{"formula": "AgTe", "sg": "C2/m", "xc": "r2SCAN+rVV10", "ρ × λ (worst axis) [×10⁻¹⁶ Ω m²]": 64.9}
{"formula": "tetragonal Ag3SiS4", "sg": "No. 121", "xc": "DFT-r2SCAN", "C11 [GPa]": 74.7, "C12 [GPa]": 62.6, "C13 [GPa]": 54.5, "C33 [GPa]": 79.8, "C44 [GPa]": 15.7, "C66 [GPa]": 21.4}
{"formula": "rhombohedral K2RuW3O12", "sg": "No. 166", "xc": "DFT-r2SCAN", "theoretical bandgap [eV]": 0.21}
{"formula": "ZrPtAl2", "sg": "Pnma", "xc": "DFT-r2SCAN", "number of electrons in occupied 4d states per Zr atom": 3.1, "centroid of the occupied Zr 4d PDOS (EF = 0) [eV]": -2.44, "number of electrons in occupied 5d states per Pt atom": 9.0, "centroid of the occupied Pt 5d PDOS (EF = 0) [eV]": -4.43, "number of electrons in occupied 3p states per Al atom": 2.3, "centroid of the occupied Al 3p PDOS (EF = 0) [eV]": -3.70}